crystal & space group & system & theory & electron affinity [eV] \\
\hline
BiSbTe$_{3}$ & #160 & 2D slab, 2-layer slab & SCAN & 4.44 \\